Computed values

At the HSE06 level, tetragonal Be3 Cl2 O8 S2 (space group I-4) shows a theoretical band gap of 8.25 eV. According to r2SCAN, CdI2-type MnI2 has a largest atomic moment of 4.55 μB, a magnetisation of 0.00 T and a lead of parallel spins over the best other order of -2 meV per magnetic atom. When MnI2 (P-3m1) is measured, the ordered moment is 4.6 μB (trigonal, for Mn, 1.3 K). At the DD-r2SCANH with spin-orbit coupling level, BaSi(BO3)2 (space group R-3) shows an excess of the least direct gap over the band gap by DD-r2SCANH of 0.04 eV. At the G0W0 with the Bethe-Salpeter equation (from r2SCAN) level, BaAlSi5O2N7 (space group P1) (remark: estimated for the indirect exciton, with the direct one at 6.00 eV) shows a theoretical optical gap by G0W0 and the Bethe-Salpeter equation of 5.38 eV.